Simulation summary

Calculations on Mg4Ag2Ga (R-3m) with r²SCAN yield a product of resistivity and electron mean free path along the least favourable axis of 13.8 ×10⁻¹⁶ Ω m².
With r²SCAN, we obtain for Y2Rh3Ir2B4 (Fmmm) a product of resistivity and electron mean free path along the least favourable axis of 31.4 ×10⁻¹⁶ Ω m².
Calculations on Zr2CSe (No. 160) with r²SCAN yield a product of resistivity and electron mean free path along the least favourable axis of 101 ×10⁻¹⁶ Ω m².
With r²SCAN, we obtain for Ba2Ag3Au4In (No. 115) a product of resistivity and electron mean free path along the least favourable axis of 44.8 ×10⁻¹⁶ Ω m².